Simulation summary

Task: estimate the LAK on r2SCAN geometries result for an O atom (bonded to 2 In and 2 Ga at 1.90 to 2.39 Å) in amorphous InGaZnO4 of low density (5.53 g/cm³) (defect-free, quenched sample 8) (remark: such values missed their lab check; a learned potential made the glass).
Answer: ¹⁷O C_Q 1.66 MHz